Mg5Zn2O7 (space group #12), uniaxial [010] strain of +3% by r2SCAN meta-GGA -> mean electron mass 0.33 electron masses
In4GaAl3N8 (space group Cm), +1% biaxial strain in the (001) plane, other dimensions held by DFT (PBE) -> mean electron mass 0.12 electron masses
6H-silicon carbide, +1.5% biaxial (0001) strain at constant perpendicular cell length by DFT (PBE) -> mean electron mass 0.42 electron masses [experiment: unstrained SiC (6H, P63mc): electron mass = 0.69 m_e]
Ba3AlAs3 (space group #64), under biaxial strain of +4.5% in the (001) plane by DFT (PBE) -> mean electron mass 0.62 electron masses
HfGeSi4N8 (space group #6), under biaxial strain of -2.4% in the (001) plane by GFN1-xTB (tight binding) (remark: doubtful) -> mean electron mass 3.82 electron masses
Na3LiZn2S4 (space group #44) by DFT (PBEsol) -> mean electron mass 0.23 electron masses
Y6ScGaN8 (space group P2/m), +2.4% biaxial strain in the (001) plane by r2SCAN meta-GGA (remark: doubtful) -> mean electron mass 0.26 electron masses
2H-tungsten diselenide, under biaxial strain of -1% in the (0001) plane by DFT-LDA -> mean electron mass 0.40 electron masses
Sc2InAlGaN5 (space group Cm), +3% biaxial strain in the (001) plane by DFT (PBE) -> mean electron mass 0.56 electron masses
Pb4Zn4S7Se (space group #8) by DFT (PBEsol) (remark: doubtful) -> mean electron mass 0.34 electron masses
half-Heusler HfNiSi by PW91 -> mean electron mass 0.64 electron masses
CaAg2GeO4 (space group #121), uniaxial [100] strain of +2.4% by DFT-LDA -> mean electron mass 0.22 electron masses